InAlF6 [P-31c]
functional: r2SCAN meta-GGA
electron occupation of the 2p subshell per fluorine atom: 5.7
occupied F 2p band center relative to the valence band maximum: -1.47 eV